Calculated properties

crystal; case; theory; remark; result
a Si dangling bond (backed by three C) near the interface of SiO2 on the polar faces of 4H-SiC (model 2); 0.7 Å into the 4H-SiC from interface 1, the Si face, (0001), of 4H-SiC against SiO2, total charge 0, reaction: Si• + H2 → Si-H + H; HISS; "one path at one site in one model; the same calculation in HSE06 missed its lab check"; "forward barrier height 0.60 eV; Ea,rev 0.10 eV; reaction energy 0.51 eV"
non-defect Si–Si bond near the interface of Si(001) covered by SiO2; 0.2 Å into the amorphous SiO2 from interface 2, total charge 0, reaction: Si-Si + HCl → Si-Cl + H-Si; hybrid DFT (HSE06); "one path at one site in one model; an end point may not be fully relaxed; more than one step, with one saddle converged; not checked against measurements"; forward barrier height 2.70 eV